DFT results

WC gives Pd4Se3S5 (R3) (remark: doubtful: it includes the strain energy of another functional's geometry) an energy relative to the composition-weighted average of PdSe2 and PdS2 in their Pa-3 forms of 17.26 meV per atom.
optB86b-vdW predicts that Pd4SeS7 (R3) (remark: doubtful: it includes the strain energy of another functional's geometry) has an energy relative to the composition-weighted average of PdSe2 and PdS2 in their Pa-3 forms of 9.101 meV per atom.